DFT results

- orthorhombic lanthanum yttrium oxide (LaY₂O₄) in Cmcm, -0.75% biaxial strain in the (001) plane: GGA-PBEsol energy difference ΔE with respect to the unstrained lattice 1.452 meV per atom, half-trace of the in-plane stress tensor (compression negative) -2.107 GPa
- tetradymite-type Sb₂SeTe₂ in R3̄m, +3.6% shear strain between [1-100] and [0001]: PET-MAD-S 1.6+D3(BJ) (machine-learned potential) energy difference ΔE with respect to the unstrained lattice 1.888 meV per atom, stress in shear 0.522 GPa
- tetragonal intermetallic Pt₈Al in I4/mmm, -3% uniaxial strain along [001], other dimensions held: GFN1-xTB (tight binding) energy difference ΔE with respect to the unstrained lattice 10.29 meV per atom, axial stress under uniaxial loading (tensile positive) -7.133 GPa
- tetragonal intermetallic Mn₃CoNi₄ in P4/mmm, -3% biaxial strain in the (001) plane: GGA-PBEsol (remark: doubtful) energy difference ΔE with respect to the unstrained lattice 17.54 meV per atom
- HfNbF6 in Fm-3m, +1% biaxial strain in the (111) plane, other dimensions held: CHGNet 0.3.0 (machine-learned potential) energy difference ΔE with respect to the unstrained lattice 2.647 meV per atom, half-trace of the in-plane stress tensor (compression negative) 2.270 GPa
- orthorhombic palladium zinc oxide (Pd₃ZnO₆) in Cmmm, -1% uniaxial strain along [010]: PET-OMAD-S (machine-learned potential) energy difference ΔE with respect to the unstrained lattice 0.802 meV per atom, axial stress under uniaxial loading (tensile positive) -2.399 GPa
- V2Se3 in C2/m, +1.6% uniaxial strain along [010], other dimensions held: r²SCAN+D3(BJ) energy difference ΔE with respect to the unstrained lattice 2.737 meV per atom, axial stress under uniaxial loading (tensile positive) 2.818 GPa
- rhombohedral Ba₂LaSbO₆ in R3̄, -1.5% biaxial strain in the (0001) plane, other dimensions held: GGA-PBEsol energy difference ΔE with respect to the unstrained lattice 7.631 meV per atom, half-trace of the in-plane stress tensor (compression negative) -4.964 GPa
- rhombohedral Cd₇STe₆ in R3m, +1% biaxial strain in the (0001) plane, other dimensions held: PET-OMAD-S (machine-learned potential) energy difference ΔE with respect to the unstrained lattice 1.823 meV per atom, half-trace of the in-plane stress tensor (compression negative) 0.886 GPa
- cubic intermetallic Ti₃Sn in Pm3̄m, +1.12% shear strain between [110] and [001]: PET-MAD-S 1.6 (machine-learned potential) energy difference ΔE with respect to the unstrained lattice 0.392 meV per atom, stress in shear 0.674 GPa
- TiPd2 in I4/mmm, +3% uniaxial strain along [100]: MEAM (force field) energy difference ΔE with respect to the unstrained lattice 2.199 meV per atom, axial stress under uniaxial loading (tensile positive) 1.200 GPa
- MgHg4S2Se3 in R3m, -2.25% biaxial strain in the (0001) plane: BEEF-vdW energy difference ΔE with respect to the unstrained lattice 6.843 meV per atom, half-trace of the in-plane stress tensor (compression negative) -1.663 GPa
- orthorhombic hafnium zirconium titanium oxide (HfZr₂TiO₈) in C222, -1.5% biaxial strain in the (010) plane: LDA energy difference ΔE with respect to the unstrained lattice 5.099 meV per atom, half-trace of the in-plane stress tensor (compression negative) -4.056 GPa
- trigonal Al₂B₆N₅P₃ in P3m1, -2% uniaxial strain along [1-100]: GFN1-xTB (tight binding) energy difference ΔE with respect to the unstrained lattice 3.662 meV per atom, axial stress under uniaxial loading (tensile positive) -6.356 GPa
- stannite Cu₂ZnSiTe₄, +2.4% biaxial strain in the (001) plane, other dimensions held: r²SCAN energy difference ΔE with respect to the unstrained lattice 11.02 meV per atom, half-trace of the in-plane stress tensor (compression negative) 2.669 GPa
- tetragonal rubidium hafnium selenide (Rb₄HfSe₄) in I4̄2m, +2.25% biaxial strain in the (001) plane, other dimensions held: MACE-MPA-0 (machine-learned potential) energy difference ΔE with respect to the unstrained lattice 4.852 meV per atom, half-trace of the in-plane stress tensor (compression negative) 0.668 GPa